{"compound": "ordered CdS0.75Te0.25", "space_group": "P3m1, #156", "system": "ε_biax = -3.6% in the (0001) plane", "method": "PET-MAD-S 1.6 (machine-learned potential)", "lowest Γ-point phonon frequency excluding acoustic modes (imaginary reported as negative) [1/cm]": 24.06}
{"compound": "VTiCN", "space_group": "P4/mmm", "method": "DFT-LDA", "remark": "without LO-TO splitting", "highest-frequency Γ mode without LO–TO splitting [1/cm]": 662}
{"compound": "MgCr4O8", "space_group": "F-43m, #216", "system": "↑↓↑↓ spin stacking of (001) planes", "method": "GGA-PBE", "unit-cell edge length a [angstrom]": 8.288, "crystal density [g/cm³]": 4.204, "mean distance to the closest neighbouring atom [angstrom]": 1.944}
{"compound": "ordered In0.75Ga0.25Se", "space_group": "P3m1, #156", "system": "+1% axial strain along [0001] at fixed cross-section", "method": "PBE+D3(BJ)", "lowest Γ-point phonon frequency excluding acoustic modes (imaginary reported as negative) [1/cm]": 17.53}
{"compound": "anatase HfO2", "method": "GGA-PBE", "calculated band gap Eg [eV]": 4.4, "observed": "HfO2 (amorphous): band gap = 5.7 eV (electron energy loss spectroscopy)"}
{"compound": "CaSn", "space_group": "Cmcm, #63", "system": "ε_[001] = +2%, uniaxial", "method": "WC", "average volume per atom [Å³ per atom]": 30}
{"compound": "Mg2LaTaO6", "space_group": "R-3, #148", "system": "ε_biax = -1% in the (0001) plane", "method": "optB88-vdW", "calculated band gap Eg [eV]": 4.4}
{"compound": "Na3InF6", "space_group": "Fm-3m, #225", "system": "under 5 GPa pressure", "method": "GGA-PBEsol", "remark": "without LO-TO splitting", "highest-frequency Γ mode without LO–TO splitting [1/cm]": 601}
{"compound": "PtNi3GeSi3", "space_group": "Pm, #6", "method": "MACE-MPA-0 (machine-learned potential)", "average volume per atom [Å³ per atom]": 13}
{"compound": "ordered Sn1.5Ge0.5C", "space_group": "P3m1, #156", "system": "ε_biax = -1.2% in the (0001) plane", "method": "PET-MAD-S 1.6 (machine-learned potential)", "average volume per atom [Å³ per atom]": 19}
{"compound": "HfZrCr4N6", "space_group": "P3m1, #156", "system": "with the lattice vectors of HfZrTi4N6", "method": "GGA-PBEsol", "remark": "doubtful", "mean distance to the closest neighbouring atom [angstrom]": 2.059, "Cr-site bond length averaged over the 6 nearest neighbours [angstrom]": 2.143}
{"compound": "V2WNb2C5", "space_group": "R-3m, #166", "method": "rev-vdW-DF2", "N(E) within ~0.2 eV of EF [states/eV per atom]": 0.525}
{"compound": "GaAlNP", "space_group": "R3m, #160", "method": "GGA-PBE", "unit-cell edge length a [angstrom]": 3.549, "unit-cell edge length c [angstrom]": 17.54, "crystal density [g/cm³]": 3.689, "mean distance to the closest neighbouring atom [angstrom]": 2.050, "minimum distance from Ga to its nearest neighbors [angstrom]": 2.134, "largest Ga–ligand distance in the first coordination shell [angstrom]": 2.355}
{"compound": "PbAs2O6", "space_group": "P-31m", "system": "at 10 GPa", "method": "GGA-PBEsol", "unit-cell edge length a [angstrom]": 4.841, "unit-cell edge length c [angstrom]": 5.243, "crystal density [g/cm³]": 7.069, "mean distance to the closest neighbouring atom [angstrom]": 1.897, "minimum distance from O to its nearest neighbors [angstrom]": 1.827, "largest O–ligand distance in the first coordination shell [angstrom]": 1.827, "observed": "PbAs2O6 (P-31m) at ambient pressure: density = 6.42 g/cm³ (288 K); PbAs2O6 (PbSb2O6 type, P-31m) at ambient pressure: a = 4.87, c = 5.49 Å"}
{"compound": "EuNbO3", "space_group": "Pm-3m", "method": "GGA-PBEsol", "calculated band gap Eg [eV]": 0.0}
{"compound": "Ca6GaN5", "space_group": "P63/mcm", "method": "GGA-PBE", "conduction-band effective mass [m₀]": 0.34}